First-principles data

Compound & Case & Theory & Remark & Result \\
\hline
O-deficient site (V_O) with 2 F added, close to the a-Al₂O₃/a-In₃GaZn₂O₈ interface & distance from interface 2 into the amorphous In₃GaZn₂O₈: 0.6 Å & hybrid DFT (HSE06) & one site in one model; not checked against measurements & passivation energy gain relative to 2 free F atoms (positive = bound), for charge 0 both with and without the added atoms 10.34 eV \\
an isolated pair of neutral Kr and Rh atoms & lowest electronic state found & scalar-relativistic r2SCAN & - & HOMO level at 0.7 Å separation -3.19 eV; HOMO level at 0.8 Å separation -4.04 eV; HOMO level at 0.9 Å separation -5.25 eV; HOMO level at 1 Å separation -5.68 eV; HOMO level at 1.1 Å separation -5.56 eV; HOMO level at 1.2 Å separation -5.38 eV \\
In-Ga-Zn oxide (amorphous, 4:2:3 metal atomic ratio) & Ga atom (neighbours O at 1.82, 1.91 and 1.95 Å; H at 1.57 Å; nearest metal Zn at 2.97 Å; 1.57 Å from the defect) at an O vacancy holding one H (charge -1; as H on metal; the missing O was bonded to 1 In, 1 Ga and 1 Zn; nearest metals Zn at 1.8 Å, In at 1.8 Å, In at 2.8 Å, In at 2.9 Å and Ga at 3.1 Å) & r2SCAN ΔSCF & not checked against measurements; a learned potential made the glass; metals trap two of the electrons, and in HSE06 such forms are almost never as stable as charge +1; without the cell's charged background, about 0.2 eV higher per unit of positive charge & Ga 2p XPS binding energy shift vs. the mean over Ga atoms in the defect-free film 0.07 eV \\
NH₂/NH-terminated amorphous Si₃N₄ (4.3 NH₂/nm², 4.3 NH/nm²) & reaction N-H* + MoO2Br2 → N-MoO2Br* + HBr at a full inhibitor layer of acetic acid (bound by AcOH + NH2* → C2H3O2* + NH3; 4.3 per nm²), 1.16 nm² supercell, gas pressure 10 Pa & transition-state theory on HSE06-D3(BJ)//r2SCAN+rVV10 & not checked against measurements; its edge-sharing tetrahedra may be unusually reactive; one patch of a glass that a learned potential made; the slab has a lower form; with estimated vibrations & Arrhenius parameter Ea for the rate constant from the adsorbed state at 400 °C 1.51 eV; log10[k(400 °C)/s⁻¹] for the adsorbed precursor state reacting 1.9; log10 kr (reverse reaction, kr in s⁻¹) at 400 °C 9.6; log10 of the reactive sticking coefficient at 400 °C -7.2 \\
low-density amorphous structure of InGaZnO₄ at 5.53 grams per cubic centimetre & In atom (bonded to 6 O at 2.05 to 2.34 Å), defect-free, melt-quenched sample 5 & r2SCAN with semicore states & such values missed their lab check, which had only other elements; a learned potential made the glass & quadrupole coupling constant C_Q of ¹¹⁵In 139 MHz \\
N on O's site in amorphous Ga-Zn oxide (Ga:Zn = 1:5) & at an O site originally bonded to Ga at 1.82 Å, Zn at 1.94 Å, Zn at 2.07 Å, Zn at 2.11 Å & DD-PBE0 & a learned potential made the glass; not checked against measurements, and a related check on crystals missed; one site in one model; includes a lasting rearrangement of the glass & V_O filling energy per ½N₂ (charge 0 vacant, -1 occupied, εF at the CBM, negative if energy is released) -0.09 eV; V_O filling energy per ½N₂ (charge +2 vacant, -1 occupied, εF at the CBM, negative if energy is released) -1.83 eV \\
the gas-phase ion-pair formation e⁻ + TaCl5 → TaCl4⁺ + Cl⁻ + e⁻ & - & PBE0-D3(BJ)//ωB97X-D3(BJ) & not checked against measurements & thermodynamic threshold energy at 0 K 7.25 eV \\
CO₂ on the Sc/Si-terminated ScSi(010) surface (c < a < b setting) & - & rev-vdW-DF2 & this method missed its lab check on binding energies; the program warned about an electronic state & harmonic ΔG_ads at 200 °C, 10 Pa -1.13 eV; harmonic ΔG_ads at 300 °C, 10 Pa -0.88 eV; harmonic ΔG_ads at 400 °C, 10 Pa -0.63 eV \\
indium gallium oxide (amorphous, 1 In per 1 Ga) & Ga atom (bonded to 4 O; 3.60 Å from the defect) at an O vacancy holding two H (charge +2; as one H on metal and a hydroxyl; the missing O was bonded to 2 In and 1 Ga; nearest metals Ga at 1.9 Å, In at 2.3 Å, In at 2.3 Å, Ga at 3.6 Å and In at 3.7 Å) & LAK on r2SCAN geometries & such values missed their lab check; a learned potential made the glass & ⁷¹Ga quadrupolar coupling constant C_Q 7.1 MHz \\
pre-reactive complex for the protonolysis reaction TaBr₅ + HCOOH → Ta(HCOO)Br₄ + HBr in the gas phase & in the singlet electronic state & ωB97M-V//ωB97X-D3(BJ) & not checked against measurements & H_rel (298 K, separated reactants as zero) -84.0 kJ/mol \\
4H-CSi & interstitial Ni (Niᵢ) diffusion, path: the lowest for long-range travel within one plane, charge 0 & DFT (r2SCAN) & it may have changed its form; not checked against measurements & migration energy at +2% biaxial strain in the (001) plane 1.615 eV \\
P42/nmc-phase ZrO₂ with 6.25% La and 6.25% Y cation substitution, compensated by vacancies on 3.12% of the O sites & zero external stress, random alloy modelled by one Zr₂₈La₂Y₂O₆₂ SQS & DFT (r2SCAN) & not checked against measurements & theoretical Eg (counting any defect levels) 4.41 eV \\
aq. HO₂⁻ oxidation of Ge(OH)₃-SiH₃ (Ge-Si bond, cluster model for SiGe) & microsolvated by 3 additional H2O, c(etchant) = 1 mol/L, oxidation in multiple steps & PBE0-D3(BJ)/SMD//B3LYP-D4 & this method missed its lab check; ωB97M-V's barriers for Ge and SiGe are far above those from measured etch rates & overall free-energy barrier ΔG‡ (25 °C, largest climb from the reactants or any earlier minimum) 68.7 kJ/mol; log10 of the Eyring rate constant per bond (s⁻¹) at 25 °C and 1 M etchant 0.8 \\
adsorbate-free Ru (0001) facet & C atom (in CH3S; bonded to 3 H and S) of reacted MeSH (split into CH3S (on Ru) and H (on Ru)), surface coverage 0.99 nm⁻² & r2SCAN ΔSCF on r2SCAN+rVV10 geometries & not checked against measurements; other products may be lower & core-level C 1s binding-energy shift (relative to C bonded to 3 H and S in gaseous MeSH, after adding the adsorbate-free surface's work function) -1.68 eV; initial-state part of the C 1s shift (relative to C bonded to 3 H and S in gaseous MeSH, after adding the adsorbate-free surface's work function) 1.29 eV; final-state (screening) part of the C 1s shift (relative to C bonded to 3 H and S in gaseous MeSH, after adding the adsorbate-free surface's work function) -2.97 eV \\
In-Ga-Zn oxide (amorphous, 1:3:6 metal atomic ratio) & O atom (bonded to 1 In, 1 Ga and 1 Zn; 2.82 Å from the defect) at an O vacancy holding one H (charge -1; as H on metal; the missing O was bonded to 1 In, 1 Ga and 1 Zn; nearest metals Ga at 2.1 Å, Zn at 2.3 Å, Zn at 3.1 Å, In at 3.4 Å and Zn at 3.5 Å) & LAK on r2SCAN geometries & such values missed their lab check; a learned potential made the glass; it may ionize in a larger cell; metals trap two of the electrons, and in HSE06 such forms are almost never as stable as charge +1 & C_Q(¹⁷O) 3.97 MHz \\
otherwise H-terminated Si(001)-(2×1) with rebonded SB steps & reaction Si2H6(g) → Si2H5* + H* (dissociative adsorption) at two neighbouring rebonded atoms at a step's foot (bare Si and bare Si), in-plane supercell area 4.73 nm² & rev-vdW-DF2//r2SCAN+rVV10 & r2SCAN+rVV10 missed its lab check on barriers & ΔE‡ (from the adsorbed state) -0.06 eV; apparent activation energy (TS relative to the separated reactants) -0.52 eV; activation energy for the back reaction 2.06 eV; overall kinetic barrier (largest cumulative energy climb between any state and a later one) 0.00 eV \\
isolated system of one neutral gallium atom and one neutral palladium atom & lowest state found, E(AB) − E(A) − E(B) & scalar-relativistic LDA & not checked against measurements & interaction potential at an internuclear distance of 0.7 Å 638.9 eV; interaction potential at an internuclear distance of 0.8 Å 387.2 eV; interaction potential at an internuclear distance of 0.9 Å 241.8 eV; interaction potential at an internuclear distance of 1 Å 152.3 eV; interaction potential at an internuclear distance of 1.1 Å 95.18 eV; interaction potential at an internuclear distance of 1.2 Å 57.97 eV \\
attack of an F⁻ ion on GeH(GeH₃)F–H (a cluster mimicking germanium) with Ge–H bond cleavage under aqueous conditions & 3 added explicit waters, c(etchant) = 1 mol/L, along the associative path & r2SCAN-D4/SMD//B3LYP-D4 & this method missed its lab check; the change with temperature is unreliable; a lower path may exist; ωB97M-V's barriers for Ge and SiGe are far above those from measured etch rates & log10 of the Eyring rate constant per bond (s⁻¹) at 80 °C and 1 M etchant -9.4 \\
gas-phase reaction ZnMe(OAc) → ZnMe + OAc & - & PBE0-D3(BJ) & not checked against measurements & enthalpy of bond dissociation at 298 K 418.4 kJ/mol; entropy of reaction, ΔS_rxn (T = 298 K, P = 1 bar) 153 J/(mol K) \\
NiCl₂(10-14) & ligand transfer Cl* + Al(CH3)3 → CH3* + AlCl(CH3)2, which hands CH3 to a top Ni atom (originally bonded to 5 Cl), 1.44 nm² slab cell & RPBE//r2SCAN+rVV10 & not checked against measurements; its electronic state is in doubt; the product has a lower form & energy of reaction between the separated reactants and the separated products 0.07 eV \\
a-HfO₂ (6.7 OH/nm²) & reaction OH* + HexSH → C6H13S* + H2O (HexSH = hexanethiol), in-plane cell area 1.19 nm² & ωB97M-V//r2SCAN+rVV10 & r2SCAN+rVV10 missed its lab check on barriers; a higher saddle may lie on the way; an approximate top, which may be no true saddle; one patch of a glass that a learned potential made & barrier height measured from the adsorbed state 0.59 eV; apparent barrier (transition state vs. separated reactants) -0.74 eV \\
elementary step SiClCH₂CHCH₂* → SiCH₂CHCH₂* + Cl* on the Si-terminated (011) surface of IrSi (axes b < a < c) & - & harmonic transition-state theory on optB88-vdW//rev-vdW-DF2 & the same calculation in rev-vdW-DF2 missed its lab check on barriers; the saddle has no imaginary mode on a rigid slab & log₁₀ of the forward rate constant kf (s⁻¹) at 200 °C 7.6; log₁₀ of the forward rate constant kf (s⁻¹) at 300 °C 8.4; log₁₀ of the forward rate constant kf (s⁻¹) at 400 °C 9.0; log10 of the site-normalized backward rate constant in s⁻¹ at unit coverages, 300 °C 7.1 \\
clean (101) surface of anatase TiO₂ with 5.2 O nm⁻² exchanged for Br at a ratio of 2 Br per O & reaction O(surface) + 2 HBr(g) → 2 Br(surface) + H2O(g), 1.16 nm² slab cell & RPBE//r2SCAN+rVV10 & not checked against measurements; a rebuilt layer, which a real surface needn't reach & mean energy change of the reaction on going from zero to this coverage -0.10 eV; mean reaction energy between 3.4 nm⁻² and this coverage -0.19 eV \\
the gas-phase ion-pair formation e⁻ + SiH2(OH)2 → SiH(OH)2⁺ + H⁻ + e⁻ & - & CCSD(T)//ωB97X-D3(BJ) & not checked against measurements & thermodynamic threshold energy at 0 K 10.15 eV \\
an isolated pair of neutral Co and Os atoms & lowest electronic state found, relative to the separate atoms & scalar-relativistic CCSD(T) & not checked against measurements; lacks spin-orbit coupling, which matters here; less sure, as one determinant describes the pair poorly & interaction potential at an internuclear distance of 1.6 Å 4.673 eV; interaction potential at an internuclear distance of 1.8 Å -0.076 eV; interaction potential at an internuclear distance of 2 Å -1.545 eV \\
an adlayer of OH on Si-terminated MnP-type RhSi(011) (axes b < a < c) & 1.58 nm² cell & rev-vdW-DF2 & not checked against measurements; the surface itself rearranges; lies above a mixture of thinner and denser layers in rev-vdW-DF2 & average formation energy per adsorbate at a coverage of 6.3 nm⁻², relative to gas-phase H₂O and H₂ -1.01 eV; average formation energy per adsorbate at a coverage of 7.6 nm⁻², relative to gas-phase H₂O and H₂ -0.89 eV; average formation energy per adsorbate at a coverage of 10.1 nm⁻², relative to gas-phase H₂O and H₂ -0.70 eV; average formation energy per adsorbate at a coverage of 12.6 nm⁻², relative to gas-phase H₂O and H₂ -0.61 eV \\
amorphous SiOₓ with x = 1.5 (modelled as Si44O66) & reaction Si-Si + H2O → Si-OH + H-Si of one molecule with one Si-Si bond, at one 2.42 Å bond picked for a low transition state and for a low product, with the attacked Si bonded to 2 O and 2 Si, and the leaving Si to 2 O and 2 Si at angles of 102°, 111° and 117° to the bond & r2SCAN+rVV10 & not checked against measurements; the glass is a bond-switching model & encounter complex energy relative to the infinitely separated molecule and glass -0.38 eV \\
wurtzite ZnO doped with 25% Cd on the cation sites & zero external stress, random alloy modelled by one Zn₃₆Cd₁₂O₄₈ SQS & r2SCAN+rVV10 & - & volume/cation 25.30 Å^3; unit-cell c/a ratio 1.597; ū (cell-averaged internal parameter) 0.3824 \\
MoO + S⁺ + 2e⁻ channel in the electron ionization of gas-phase MoOS & - & PBE0-D3(BJ)//ωB97X-D3(BJ) & not checked against measurements & thermodynamic threshold energy at 0 K 15.08 eV \\
zinc blende GeSi & B on the Ge site adjacent to a vacant Si site (B_{Ge}–Va_{Si}), chemically ordered alloy, total spin moment of 1 μ_B in the 0 charge state and 2 μ_B in the -1 charge state & HISS & the spin is unsure; such values missed their lab check & energy released on relaxing charge state 0 from the equilibrium geometry of charge state -1 to its own 0.12 eV; Huang–Rhys factor in charge state 0, starting from the geometry of charge state -1 12; effective phonon energy ħΩ in charge state 0, along the 0/-1 configuration coordinate 11 meV; energy released on relaxing charge state -1 from the equilibrium geometry of charge state 0 to its own 0.17 eV; Huang–Rhys factor in charge state -1, starting from the geometry of charge state 0 15; effective phonon energy ħΩ in charge state -1, along the 0/-1 configuration coordinate 12 meV \\
O dangling bond (backed by one Si) with added H near the interface of SiO2 on Si0.75Ge0.25(110) strained to Si & distance from interface 1 into the amorphous SiO₂: 5.8 Å & HISS & one site in one model; a lower structure may be missing; the same calculation in HSE06 missed its lab check & H binding energy at fixed charge state q = 0 (free-atom reference, positive = bound) 5.50 eV; energy released on binding a free H atom when EF lies at the top of the Si₀.₇₅Ge₀.₂₅ valence band 5.05 eV; Eb vs. free H atom (EF = Ev + Eg/2 in Si₀.₇₅Ge₀.₂₅, > 0 if bound) 4.47 eV; energy cost of removing the bound H as a free atom with EF at the conduction band edge of Si₀.₇₅Ge₀.₂₅ 3.89 eV \\
Ti(CH3CH(CH3)O)(CH3C(CH3)O) adsorbed on Si/Ti-terminated Ti5Si3(0001) & - & optB88-vdW//rev-vdW-DF2 & the same calculation in rev-vdW-DF2 missed its lab check; its magnetic state may differ from rev-vdW-DF2's; the program warned about an electronic state & formation energy w.r.t. Ti(s) + CH₄(g) + H₂O(g) + H₂(g) -0.37 eV \\